Calculated properties

r2SCAN+rVV10 predicts that the C(0001) [P63/mmc]/CaO2H2(0001) [P-3m1] interface (remark: this method failed a lab check: work of separation) has a separation work of 0.289 J m⁻². DFT-r2SCAN gives Ba2Nb5O9 (space group P4/mmm) a ρ of 6.85 g/cm3, an energy above the lowest-energy combination of other phases of -11 meV atom⁻¹, a cohesion energy of 6.66 eV atom⁻¹ and a total density of states (TDOS) at E_F of 0.14 per eV per atom. r2SCAN+rVV10 with HSE06 band edges gives a Ca2Sn(001) [Pnma]/Ta3N5(001) [Cmcm] heterostructure a VBM of Ca2Sn relative to Ta3N5 of 2.27 eV and a CBM of Ca2Sn relative to Ta3N5 of 0.412 eV. DFT-r2SCAN gives the tetragonal UNiAs2(100) surface (space group #129) an electron work function of 4.0 eV. r2SCAN+rVV10 with HSE06 band edges predicts that the 2D heterostructure MoSeTe/W0.5Mo0.5Te2 (remark: this method failed a lab check: barrier for holes) has a VBM of W0.5Mo0.5Te2 relative to MoSeTe of 0.101 eV. r2SCAN+rVV10 with HSE06 band edges gives a CaNb2O4(100) [Pbcm]/NaBr(100) [Fm-3m] heterostructure a VBM of CaNb2O4 relative to NaBr of 4.01 eV and a CBM of CaNb2O4 relative to NaBr of 0.764 eV. DFT-r2SCAN gives the Zr3Fe–a-ZrO2 interface (remark: a learned potential made the glass; this method failed a lab check: effective work function on HfO₂) an effective metal work function of 3.68 eV. DFT-HSE06 gives tetragonal Ba6Ga2O8(O2) (space group #87) a calculated E_g of 4.2 eV. HSE06+SOC predicts that the junction between GaN and Ga0.875In0.125N grown on Ga0.875In0.125N(0001) (remark: this method failed a lab check: barrier for holes) has a VBM of GaN relative to Ga0.875In0.125N of -0.0599 eV. r2SCAN+rVV10 with HSE06 band edges gives monolayer ZrS3 in contact with Pb(111) (remark: this method failed a lab check: a barrier's change between two contacts, against spectra) an electron barrier height of 0.0637 eV and a hole barrier height of 1.96 eV. HSE06+SOC predicts that the junction between Sn0.125Ge0.875 and Ge0.90625Si0.09375 grown on Ge0.96875Sn0.03125(001) has a CBM of Ge0.90625Si0.09375 relative to Sn0.125Ge0.875 of 0.163 eV, a VBM of Sn0.125Ge0.875 relative to Ge0.90625Si0.09375 of 0.255 eV and a calculated E_g(Ge0.90625Si0.09375) of 0.723 eV. DFT-HSE06 gives monoclinic Ga4SnO8 (space group #12) a calculated E_g (direct) of 4.09 eV. r2SCAN+rVV10 predicts that the Cu(111) [Fm-3m]/Ni3B(010) [Pnma] interface has a separation work of 4.20 J m⁻², a shortest film–substrate distance of 2.36 Å and a work function of Cu minus that of Ni3B of 0.0828 eV. r2SCAN+rVV10 with HSE06 band edges predicts that a Cu2CdGeSe4(001) [I-42m]/ZnSe(100) [F-43m] heterostructure has a VBM of Cu2CdGeSe4 relative to ZnSe of -0.0302 eV and a CBM of Cu2CdGeSe4 relative to ZnSe of -1.54 eV. r2SCAN+rVV10 gives Pm-3m TlBr(110) on R-3m Bi2Te3(0001) a separation work of 0.295 J m⁻², a shortest film–substrate distance of 3.50 Å and a potential step due to the interface dipole of 3.02e-05 eV. r2SCAN+rVV10 predicts that the Ir(111)/HfO2(−111) (baddeleyite type) interface (remark: this method failed a lab check: a work of adhesion's change between two substrates) has an ideal work of separation (W_sep) of 1.45 J m⁻², an effective work of adhesion min(W_sep, 2γ_metal) of 1.45 J m⁻² and a wetting angle of 120 deg.